DFT (r2SCAN) gives CaLa3Au4 (I4/mmm) a mean Bader basin volume (Ca) of 14.3 Å³, a mean Bader basin volume (La) of 22.5 Å³ and a mean Bader basin volume (Au) of 31.7 Å³.
DFT (r2SCAN) gives CaPd4Cu2 (I4/mmm) a mean Bader basin volume (Ca) of 12.2 Å³, a mean Bader basin volume (Pd) of 18.4 Å³ and a mean Bader basin volume (Cu) of 12.5 Å³.
DFT (r2SCAN) gives NiPd2Pt (P4/mmm) a mean Bader basin volume (Ni) of 10.6 Å³, a mean Bader basin volume (Pd) of 14.4 Å³ and a mean Bader basin volume (Pt) of 17.0 Å³.
r2SCAN+rVV10 gives CsYbS2 (P63/mmc) a mean Bader basin volume (Cs) of 34.5 Å³, a mean Bader basin volume (Yb) of 14.7 Å³ and a mean Bader basin volume (S) of 31.2 Å³.
r2SCAN+rVV10 gives Cs2PuSe3 (C2/c) a mean Bader basin volume (Cs) of 41.8 Å³, a mean Bader basin volume (Pu) of 22.6 Å³ and a mean Bader basin volume (Se) of 44.6 Å³.
r2SCAN+U+rVV10 predicts that K3AgMn2Br9 (P-3m1) has a mean Bader basin volume (K) of 24.3 Å³, a mean Bader basin volume (Ag) of 17.3 Å³, a mean Bader basin volume (Mn) of 11.4 Å³ and a mean Bader basin volume (Br) of 36.9 Å³.
r2SCAN+U gives Ba2GaUO6 (Fm-3m) a mean Bader basin volume (Ba) of 22.1 Å³, a mean Bader basin volume (Ga) of 7.2 Å³, a mean Bader basin volume (U) of 14.5 Å³ and a mean Bader basin volume (O) of 13.1 Å³.
DFT (r2SCAN) predicts that Mg4In2Ga3 (C2/m) has a mean Bader basin volume (Mg) of 7.5 Å³, a mean Bader basin volume (In) of 34.1 Å³ and a mean Bader basin volume (Ga) of 28.7 Å³.
DFT (r2SCAN) gives Ca8InAl2 (Immm) a mean Bader basin volume (Ca) of 18.8 Å³, a mean Bader basin volume (In) of 69.5 Å³ and a mean Bader basin volume (Al) of 65.9 Å³.
DFT (r2SCAN) predicts that Hf4AlP (P4/mcc) has a mean Bader basin volume (Hf) of 18.3 Å³, a mean Bader basin volume (Al) of 20.1 Å³ and a mean Bader basin volume (P) of 19.6 Å³.
DFT (r2SCAN) gives Cs2Ca2Si3O9 (Pc) a mean Bader basin volume (Cs) of 34.5 Å³, a mean Bader basin volume (Ca) of 12.8 Å³, a mean Bader basin volume (Si) of 2.9 Å³ and a mean Bader basin volume (O) of 17.9 Å³.
r2SCAN+rVV10 gives Ag2AsPS4 (P1) a mean Bader basin volume (Ag) of 21.9 Å³, a mean Bader basin volume (As) of 20.6 Å³, a mean Bader basin volume (P) of 18.9 Å³ and a mean Bader basin volume (S) of 24.7 Å³.